First-principles data

[HSE] trigonal Si2O3F2 (P321): calculated minimum direct band gap = 8.48 eV
[r²SCAN] rhombohedral In2WN2 (R-3m): magnetization M = 0.00 μB/atom
[r²SCAN] δ-Ni2Al3 (P-3m1): magnetization M = 0.00 μB/atom
[r²SCAN] AgZnAlO3 (Cm): cell volume per atom = 11.5 Å³ per atom
[r²SCAN+U] rhombohedral LiLa2FeO6 (R-3): maximum atomic magnetic moment μ_max = 2.65 μ_B, spontaneous magnetization = 0.00 T, ferromagnetic stabilization energy relative to the lowest competing magnetic order = -9 meV per magnetic atom
[r²SCAN] Ge (I41/a), (111) surface: γ_surf = 0.84 J/m^2 [observed: Ge (Fd-3m): surface energy = 1.06 J/m² ((111) face, specific surface energy of cleavage plane, near liquid nitrogen temperature)]
[HSE] Ti3Pt4Sb4 (I-42m): calculated minimum direct band gap = 1.71 eV
[r²SCAN+rVV10] Fr4Sr3CaBi4 (Pm), (011) surface: γ_surf = 0.42 J/m^2